## tetragonal Mg₂Mn₃Pt₅ (space group P4/m, No. 83)
r2SCAN results
theoretical band gap Eg: 0.00 eV

## orthorhombic Y₂CuO₄ (space group Cmce, No. 64)
r2SCAN+rVV10 results
theoretical band gap Eg: 0.69 eV

## cubic LaMnO₃ (space group Im-3, No. 204)
r2SCAN results
theoretical band gap Eg: 0.00 eV
expt.: LaMnO3 (Pnma): band gap 1.1 eV (approximate, p-type)

## ZrTcSi (space group Pnma)
r2SCAN results
theoretical band gap Eg: 0.00 eV

## La2BiO3Br3 (space group C2/m)
HSE06 results
theoretical band gap Eg: 4.88 eV

## SmMo2SiC (space group Cmcm)
PBE results
remark: 4f levels left out
theoretical band gap Eg: 0.00 eV

## orthorhombic Li₇Rh₅Ir₂B₄ (space group Amm2, No. 38)
r2SCAN results
theoretical band gap Eg: 0.00 eV

## monoclinic In₃AlH₂Te₄ (space group P2/m, No. 10)
HSE06 results
theoretical band gap Eg: 2.31 eV

## monoclinic Ba₅Pb₁₁F₃₂ (space group Pm, No. 6)
PBE0 results
theoretical band gap Eg: 6.46 eV

## matlockite-type CaBrF, start: r²SCAN
GW (G₀W₀@r2SCAN) results
theoretical band gap Eg: 8.13 eV

## RaHfF6 (space group R-3)
HSE06 results
theoretical band gap Eg: 9.63 eV

## cubic Pb₂ZnF₆ (space group Fm-3m, No. 225)
HSE06 results
theoretical band gap Eg: 4.96 eV

## NaCdP (space group Pnma)
HSE06 results
theoretical band gap Eg: 0.87 eV

## Cu4SnP10 (space group R3m)
HSE06 results
theoretical band gap Eg: 1.04 eV

## orthorhombic Si₂CN (space group Pnnm, No. 58)
r2SCAN results
theoretical band gap Eg: 1.84 eV

## rhombohedral HgSe (space group R-3, No. 148)
HSE06 results
theoretical band gap Eg: 2.15 eV
expt.: HgSe (F-43m): band gap 0.0 eV (zero-gap material)

## NaCu3Nb4O12 (space group Im-3)
r2SCAN results
theoretical band gap Eg: 0.00 eV

## hexagonal Cs₆NaSbTe (space group P-6, No. 174)
PBE results
theoretical band gap Eg: 0.46 eV

## tetragonal Tl₂HgTe₄ (space group I-4, No. 82)
r2SCAN+rVV10 results
theoretical band gap Eg: 0.12 eV

## monoclinic Al₃CrO₅(OH)₂ (space group Cc, No. 9)
r2SCAN+U results
theoretical band gap Eg: 3.43 eV

## hexagonal BaMgSiO₄ (space group P6₃, No. 173)
DD-r2SCANH with spin-orbit coupling results
theoretical band gap Eg: 7.82 eV

## KPF6 (space group R-3m)
r2SCAN0 results
theoretical band gap Eg: 11.53 eV

## BaLuCuS3 (space group Cmcm)
HSE06 results
theoretical band gap Eg: 2.07 eV

## RbLi3BeO3 (space group Cmcm)
r2SCAN results
theoretical band gap Eg: 4.94 eV